Computed values

Formula	System	Method	Remark	Effective thin-film piezoelectric coefficient d$_{33}$,f (substrate-clamped, along the surface normal) [pm/V]
wurtzite AlN with Sc on 16.7% of the cation sites	(0001) film at +1% biaxial strain, one quasi-random Al40Sc8N48 cell, single domain	r²SCAN	not checked against measurements	8.45
polar orthorhombic (Pca21) ZrO2 with Al on 6.25% of the cation sites and compensating vacancies on 1.56% of the O sites	(111) film at +2% biaxial strain, one quasi-random Zr30Al2O63 cell, single domain, axis 1 the long one and 3 along the polarization as counted from fluorite	r²SCAN	not checked against measurements; functionals disagree widely	1.54